According to LDA, CSi5 [Imm2] (external pressure of 2 GPa) has an electronic DOS in a window of about ±0.2 eV centered on the Fermi energy of 0.074 states/eV per atom. According to PBEsol, ordered GaSn0.75Ge0.25 [I-42m] (lattice fixed to that of Ga4Sn3Pb) (remark: doubtful) has an electronic DOS in a window of about ±0.2 eV centered on the Fermi energy of 0.476 states/eV per atom. At the PBEsol level, VNbO4 [Cmmm] ((001) in-plane biaxial strain of +1%) shows an electronic DOS in a window of about ±0.2 eV centered on the Fermi energy of 0.533 states/eV per atom, a spin polarization near the Fermi level of 80.63 %, a highest spin moment of any atom of 1.459 μB, an energy relative to the unstrained structure of 2.233 meV/atom and an average in-plane stress (tensile positive) of 3.708 GPa. At the PBEsol level, Ag5CuBi2 [Pm] shows an electronic DOS in a window of about ±0.2 eV centered on the Fermi energy of 0.325 states/eV per atom.